Computed values

At the PBE level, In2GaSb2Bi (Cm) shows a wavenumber of the lowest-lying optical phonon at the Brillouin zone centre (negative if imaginary) of 30.48 1/cm.
According to PET-OMat-S (machine-learned potential), hexagonal-diamond germanium (P63/mmc, No. 194) has a wavenumber of the lowest-lying optical phonon at the Brillouin zone centre (negative if imaginary) of 49.43 1/cm.
According to SevenNet-l3i5 (machine-learned potential), ordered In0.25Ga0.75N (P-4m2, No. 115) has a wavenumber of the lowest-lying optical phonon at the Brillouin zone centre (negative if imaginary) of 107.9 1/cm.
According to PET-MAD-S 1.6 (machine-learned potential), ZnCdBi4Se8 (C2, No. 5) has a wavenumber of the lowest-lying optical phonon at the Brillouin zone centre (negative if imaginary) of -46.53 1/cm.
According to r2SCAN, a 2D slab of WSSe (+2.4% biaxial strain in its plane) has a wavenumber of the lowest-lying optical phonon at the Brillouin zone centre (negative if imaginary) of 198.5 1/cm.
At the MACE-MPA-0 (machine-learned potential) level, thallium calcium chloride (Pm-3m, No. 221) shows a wavenumber of the lowest-lying optical phonon at the Brillouin zone centre (negative if imaginary) of -40.37 1/cm.
According to LDA, indium sulfide (R-3m, No. 166) (-0.75% biaxial strain in the (0001) plane) has a wavenumber of the lowest-lying optical phonon at the Brillouin zone centre (negative if imaginary) of -78.71 1/cm.
According to LDA, B2NP (R3m) (+1% biaxial strain in the (0001) plane) has a wavenumber of the lowest-lying optical phonon at the Brillouin zone centre (negative if imaginary) of 292.5 1/cm.
At the PBE level, B20 ruthenium monosilicide (+1.5% biaxial strain in the (001) plane) shows a wavenumber of the lowest-lying optical phonon at the Brillouin zone centre (negative if imaginary) of 155.2 1/cm.
According to PBEsol, calcium tellurate (Cmcm, No. 63) has a wavenumber of the lowest-lying optical phonon at the Brillouin zone centre (negative if imaginary) of 34.96 1/cm, a mean electronic dielectric constant ε∞ of 3.471 and a static refractive index n(0) averaged over directions of 1.863.
At the PBE+D3(BJ) level, AuScBr4 (C2/m, No. 12) shows a wavenumber of the lowest-lying optical phonon at the Brillouin zone centre (negative if imaginary) of -38.43 1/cm.
At the GFN1-xTB (tight binding) level, In2AsP (P-4m2) (-2.4% biaxial strain in the (001) plane) shows a wavenumber of the lowest-lying optical phonon at the Brillouin zone centre (negative if imaginary) of 25.43 1/cm.
According to PBE, ordered GeS1.75Se0.25 (R3m, No. 160) has a wavenumber of the lowest-lying optical phonon at the Brillouin zone centre (negative if imaginary) of 74.09 1/cm.
According to MACE-MPA-0 (machine-learned potential), Ti2W2Cu (Cm, No. 8) has a wavenumber of the lowest-lying optical phonon at the Brillouin zone centre (negative if imaginary) of 99.58 1/cm.
At the PBE level, YScAlN3 (P3m1, No. 156) shows a wavenumber of the lowest-lying optical phonon at the Brillouin zone centre (negative if imaginary) of 139.3 1/cm and a mean electronic dielectric constant ε∞ of 9.414.
At the PBEsol level, Au3Cu (Pm-3m) (+2% uniaxial strain along [001], other dimensions held) shows a wavenumber of the lowest-lying optical phonon at the Brillouin zone centre (negative if imaginary) of 80.04 1/cm.